Calculated properties

Hg2WO4 (C2/c) by r²SCAN+rVV10 => heat of formation -1.5 eV/atom [measured: Hg2WO4 (phase not stated): formation enthalpy -958 kJ/mol (298 K)]
tetragonal AlMgGe (#129) by PBEsol => heat of formation -0.1 eV/atom